DFT results

HfMnRhFe (F-43m) | PBEsol | lowest optical phonon at the zone centre (negative if imaginary) 172.0 cm⁻¹
MnBeZn2S4 (I-42m) | PET-OMat-S (machine-learned potential) | shear modulus (Hill average) 33.01 GPa | Young's modulus (Hill average) 85.71 GPa | elastic constant C11 101.7 GPa | elastic constant C12 57.95 GPa | elastic constant C13 55.99 GPa | elastic constant C33 94.41 GPa
W2MoSe6 (P-6m2) | mTASK | mean electron mass 0.71 electron masses
ordered Sn0.5Ge0.5AlP2 (Amm2), Amm2 ordered phase, 100% dissimilar pairs | HSE06 (remark: doubtful: it includes the strain energy of another functional's geometry) | energy of formation -0.2 eV per atom
ordered InAs0.25Sb0.75 (Pc) | HSE12 | calculated band gap 0.3 eV
Mg2Sc3MnS8 (R-3m), under an applied pressure of 3 GPa | PBEsol+DMFT | calculated band gap 0.0 eV
MgSn3C4N8 (R-3m) | BEEF-vdW | volume 15 Å³ per atom
TiCo5 (F-43m) | PET-OMat-S (machine-learned potential) | shear modulus (Hill average) 71.22 GPa | Young's modulus (Hill average) 187.2 GPa | elastic constant C11 244.2 GPa | elastic constant C12 129.3 GPa | elastic constant C44 82.23 GPa | Poisson's ratio (Hill average) 0.314
krypton (Fm-3m), under an applied pressure of 4 GPa | rVV10 | median energy of the optical transitions 12.08 eV
ordered GaSe0.25S0.75 (Cm) | MGGAC | calculated smallest direct gap 2.183 eV
Hg2Cd5S7 (I-4m2) | optB88-vdW (remark: doubtful: it includes the strain energy of another functional's geometry) | energy of formation -0.6 eV per atom
naquite (iron monosilicide), +1.5% uniaxial deformation along [110] | HSE06 | calculated band gap 1.5 eV [lab value: unstrained FeSi (ε, B20, P213): band gap 0.06 eV]